Computed values

MVS run on Cr₂Mn₃Al in P4/mmm, no. 123, at 20 gigapascals finished: density of electronic states g(E) within roughly 0.2 eV on either side of the Fermi level = 0.647 states/eV per atom
DFT (r2SCAN) run on Mo₂IrNi in Cmmm, no. 65 finished: density of electronic states g(E) within roughly 0.2 eV on either side of the Fermi level = 0.786 states/eV per atom, average electron speed at the Fermi level = 4.022 10⁵ m/s, Drude plasma energy ħω_p averaged over directions = 6.072 eV, directionally averaged resistivity–mean free path product = 7.571 10⁻¹⁶ Ω m²
DFT (r2SCAN) run on Zr4IrCu in Cmmm finished: density of electronic states g(E) within roughly 0.2 eV on either side of the Fermi level = 0.498 states/eV per atom
DFT-PBEsol run on MoCu₂ in I4/mmm, no. 139, with the lattice vectors of NbCu₂ finished: density of electronic states g(E) within roughly 0.2 eV on either side of the Fermi level = 0.667 states/eV per atom, average electron speed at the Fermi level = 4.981 10⁵ m/s, Drude plasma energy ħω_p averaged over directions = 6.505 eV, basal-plane Drude plasma energy ħω_p = 7.261 eV, c-axis unscreened plasma energy = 4.636 eV, directionally averaged resistivity–mean free path product = 7.158 10⁻¹⁶ Ω m²